According to r2SCAN meta-GGA, a Ge dangling bond back-bonded to three Si atoms near the SiO2/relaxed Si0.75Ge0.25(001) interface (0.5 Å into the Si0.75Ge0.25 from interface 2, total charge 0, reaction: Ge• + HF → Ge-F + H) (remark: one path at one site in one model; the released atom ends up bonded, not free; not checked against measurements) has an energy of the initial state with respect to the neutral dangling bond plus free HF of -0.17 eV and an ETS − E(DB⁰) − E(HF, gas) of 1.09 eV.
At the RPBE level, a Ge dangling bond (backed by two Ge and one Si) near the interface of SiO2 on relaxed Si0.25Ge0.75(001) (0.5 Å into the Si0.25Ge0.75 from interface 2, total charge 0, reaction: Ge• + HF → Ge-F + H) (remark: one path at one site in one model; not checked against measurements) shows an energy of the initial state with respect to the neutral dangling bond plus free HF of 0.00 eV, a relative energy of the final state (zero: separated neutral dangling bond and HF gas molecule) of 1.64 eV and a ΔE of reaction, isolated reactants to isolated products of 1.49 eV.